{"formula": "Bi2Sb2Ga2Te9", "sg": "C2/m", "xc": "SG4", "remark": "doubtful: it includes the strain energy of another functional's geometry", "E_f [eV per atom]": -0.14}
{"formula": "Ti3GaN", "sg": "P4/mbm", "xc": "PET-OMat-S (machine-learned potential)", "E_f [eV per atom]": -1.03}
{"formula": "BiPd5Se2", "sg": "I4/mmm", "xc": "r2SCAN+SOC", "remark": "doubtful: it includes the strain energy of another functional's geometry", "E_f [eV per atom]": -0.24}
{"formula": "FeNi3B2", "sg": "C2", "xc": "r2SCAN", "remark": "doubtful", "E_f [eV per atom]": -0.25}
{"formula": "TiCo5", "sg": "Cmmm", "xc": "PBEsol", "E_f [eV per atom]": -0.17}
{"formula": "La4P4SeS3", "sg": "Pmn21", "xc": "PET-OMAD-S+D3(BJ) (machine-learned potential)", "E_f [eV per atom]": -1.59}
{"formula": "Ni2PtCo3Mn2", "sg": "Cmmm", "xc": "AM05", "remark": "doubtful: it includes the strain energy of another functional's geometry", "E_f [eV per atom]": 0.02}
{"formula": "β-Mn-type Al2Mo3C", "xc": "MS0", "remark": "doubtful: it includes the strain energy of another functional's geometry", "E_f [eV per atom]": -0.13}
{"formula": "rhombohedral tungsten(IV) sulfide", "case": "two-dimensional crystal, 1 layer", "xc": "r2SCAN+D3(BJ)", "E_f [eV per atom]": -0.90}
{"formula": "Au3BaSi", "sg": "I4mm", "xc": "PBEsol", "E_f [eV per atom]": -0.55}
{"formula": "Ga2CuAu4", "sg": "Pbam", "xc": "SevenNet-l3i5 (machine-learned potential)", "E_f [eV per atom]": -0.13}
{"formula": "Pb2U", "sg": "Cmmm", "xc": "SevenNet-0 (machine-learned potential)", "E_f [eV per atom]": 0.18}
{"formula": "AlFe2Si", "sg": "P4/mmm", "xc": "MACE-MPA-0 (machine-learned potential)", "E_f [eV per atom]": -0.45}
{"formula": "SnMg2SrSi", "sg": "I4mm", "xc": "BLYP", "remark": "doubtful: it includes the strain energy of another functional's geometry", "E_f [eV per atom]": -0.36}
{"formula": "AuAlS2", "sg": "C2/c", "xc": "PBEsol", "E_f [eV per atom]": -0.73}
{"formula": "PdLaGe2", "sg": "Cmcm", "xc": "PET-OMat-S (machine-learned potential)", "E_f [eV per atom]": -0.85}